We ran r2SCAN+rVV10 on Eu4PBr5 (C2/m) and found that its theoretical density is 5.26 g/cm³, its decomposition energy (negative if stable) is 23 meV atom⁻¹, its cohesive energy is 4.16 eV/atom and its total DOS at the Fermi energy is 0.05 per eV per atom. When KSrIr4Si4 (P4/mmm) is calculated with DFT-r2SCAN, the bulk elastic modulus is 61 GPa. We ran DD-RSH-CAM with spin-orbit coupling on caesium selenide (Cs₂Se) (I4/mmm, #139) and found that its theoretical smallest vertical gap relative to the band gap Eg, both from DD-RSH-CAM is 0.22 eV. When TiP₂O₆ (P2₁/c, #14) is calculated with r2SCAN+rVV10, the theoretical minimum direct band gap is 3.06 eV. When RbCaAlF6 (F-43m) is calculated with r2SCAN+rVV10, the average volume per atom is 14.9 Å3/atom. We ran r2SCAN+U on Li2MnBr4 (Cmmm) and found that its average volume per atom is 23.9 Å3/atom. When Cs2KTiF6 (Fm-3m) is calculated with DFT-r2SCAN, the theoretical density is 4.12 g/cm³, the decomposition energy (negative if stable) is -47 meV atom⁻¹ and the cohesive energy is 4.58 eV/atom. We ran DFT-PBEsol on HfOsAs (P6̄2m, #189) (compare: mixture) and found that its PBEsol equilibrium volume is 16.02 Å3/atom and its PBEsol formation energy is -0.595 eV/atom. We ran r2SCAN+rVV10 on Pd4Te3 (R-3m) and found that its theoretical density is 9.40 g/cm³, its decomposition energy (negative if stable) is 81 meV atom⁻¹, its cohesive energy is 3.92 eV/atom and its total DOS at the Fermi energy is 0.61 per eV per atom. We ran DFT-PBE on ZrMnP (P6̄2m, #189) and found that its formation energy from the elements is -1.02 eV/atom. When Bi₂MgTe₄ (R3̄m, #166) is calculated with r2SCAN+rVV10, the formation energy from the elements is -0.47 eV/atom. When CdPdCl₆ (R3̄, #148) is calculated with r2SCAN+rVV10, the net magnetic moment μ is 0.00 μB/atom. We ran evGW0 on PTeO₄F (Cc, #9) and found that its theoretical bandgap energy is 7.97 eV. When KSiB₆P (R3m, #160) is calculated with DFT-HSE06, the theoretical minimum direct band gap is 3.81 eV. We ran DD-r2SCANH on Si₄O₇(OH)₂ (C2/c, #15) and found that its excess of the smallest direct bandgap over the fundamental bandgap at the DD-r2SCANH level is 0.06 eV. We ran r2SCAN+U on MnPd₂F₆ (P2₁/c, #14) and found that its largest local moment is 4.23 Bohr magnetons, its magnetic polarization J is 0.00 T and its energy by which FM order is favored over the best competing order is -89 meV per magnetic atom. When ScWO₄ (C2/m, #12) is calculated with r2SCANh, the formation energy from the elements is -2.90 eV/atom. We ran DFT-r2SCAN on LiGaB₂O₅ (P1, #1) and found that its average volume per atom is 12.8 Å3/atom. When magnesium chromite (MgCr₂O₄) (Fd3̄m, #227) (gap: HSE06, wavelength: 589, thickness: 500) is calculated with r2SCAN+U with independent particles and HSE06's gap, at 589 nm, the real part of the refractive index at 589 nm (provided the direct gap exceeds the photon energy) is 2.02 and the double refraction at 589 nm (if that is longer than the direct-gap wavelength) is 0.003. When KLaTc₂O₆ (R32, #155) is calculated with DFT-r2SCAN, the largest local moment is 1.45 Bohr magnetons, the magnetic polarization J is 0.00 T and the energy by which FM order is favored over the best competing order is -365 meV per magnetic atom. We ran DFT-r2SCAN on K₃LuF₆ (Fm3̄m, #225) and found that its average volume per atom is 19.4 Å3/atom. When MnFeCo₃ (R3m, #160) is calculated with DFT-r2SCAN, the theoretical density is 8.26 g/cm³, the decomposition energy (negative if stable) is 24 meV atom⁻¹, the cohesive energy is 4.55 eV/atom and the total DOS at the Fermi energy is 0.51 per eV per atom. When Cs2Na2HfTe4 (C222) is calculated with DFT-r2SCAN, the electronic contribution to the dielectric constant from r2SCAN is 3.98. We ran DFT-r2SCAN on LiIrGe (P4/nmm, #129) and found that its formation energy from the elements is -0.51 eV/atom. We ran DFT-PBE on TiVO₂ (R3̄m, #166) (non-spin-polarized) and found that its formation energy from the elements is -1.85 eV/atom. We ran DFT-PBE on Na₂LiNiH₆ (Fm3̄m, #225) and found that its net magnetic moment μ is 0.00 μB/atom. When Co₃Mo₂Br₁₂ (P31m, #157) is calculated with r2SCAN+U+rVV10, the theoretical density is 4.87 g/cm³ and the decomposition energy (negative if stable) is 0 meV atom⁻¹. When Y₂MnCrO₇ (Imma, #74) is calculated with r2SCAN+U, the theoretical density is 5.38 g/cm³ and the decomposition energy (negative if stable) is 18 meV atom⁻¹. We ran DFT-PBE on SrRu₂O₆ (P3̄1m, #162) and found that its average volume per atom is 14.1 Å3/atom. When EuICl (Pnma, #62) is calculated with r2SCAN+rVV10, the largest local moment is 6.89 Bohr magnetons, the magnetic polarization J is 0.92 T and the energy by which FM order is favored over the best competing order is 2 meV per magnetic atom. When NaLuSe2 (R-3m) is calculated with r2SCAN+rVV10, the theoretical density is 6.13 g/cm³, the decomposition energy (negative if stable) is -154 meV atom⁻¹ and the cohesive energy is 4.71 eV/atom. We ran DFT-HSE06 on Ag₂CuO₂ (Immm, #71) and found that its net magnetic moment μ is 0.00 μB/atom.